Computed values

According to PET-MAD-S 1.6 (machine-learned potential), the neutral point defect V_{Si} (site 13 of 13) in monoclinic Sn₃Si₁₃ (Cm) (48-atom cell, Sn-rich) has a defect formation enthalpy ΔHf of 3.8 eV.
According to MACE-MPA-0 (machine-learned potential), the monoclinic InAlSb₂ (010) surface (Cm) (5.6 Å film) has a surface energy γ of 0.1 J/m².
According to DFT-HSE06, monoclinic Ru₂Si (C2/m) has a density of states N(E) averaged over approximately EF ± 0.4 eV of 0.451 states/eV per atom.
According to r2SCAN+SOC, La9AlSn2 (P4/mmm) has a density of states N(E) averaged over approximately EF ± 0.4 eV of 1.152 states/eV per atom.
According to DFT-HSE06, the point defect Te_{Se} (next to 1 Nb and 2 Zr) in a sheet of Zr₂NbSe₆ (1 in 18) (remark: doubtful: it includes the strain energy of another functional's geometry) has a substitution energy E_sub of 0.7 eV.
According to PET-OMAD-S (machine-learned potential), orthorhombic Hf₅ScAu₈ (Amm2) has a transverse sound velocity vt of the polycrystalline aggregate of 1.877 km s⁻¹ and an elastic Debye temperature θD of 236.9 K.
At the DFT (LDA) level, the trigonal Pb₂SnSTe₂ (112̄0) surface (P3̄m1) (4.4 Å film) shows an ionisation energy of 4.8 eV.
At the DFT-r2SCAN level, the orthorhombic HgSe (100) surface (Pmmn) (8.7 Å film) shows a calculated direct band gap of 0.946 eV. As measured, bulk HgSe (F-43m) has a band gap of 0.0 eV (zero-gap material).
According to DFT-r2SCAN, the neutral point defect Oᵢ in tetragonal WMo₈ (I4/mmm) (27-atom cell) has a displacement d_max of the most displaced host atom of 0.260 Å.
According to HISS, the (110) surface of K2HgTe2 (C2/m) (14.6 Å film) has a calculated direct band gap of 2.756 eV.
At the r2SCAN+D3(BJ) level, the neutral point defect S_{Br} in monoclinic AlSBr (C2/m) (36-atom cell) (remark: doubtful) shows a total spin moment per cell of 1 Bohr magnetons.
At the PET-OMAD-S (machine-learned potential) level, orthorhombic Ti₃MoC₃ (Cmcm) shows an atomic volume of 11 Å^3/atom.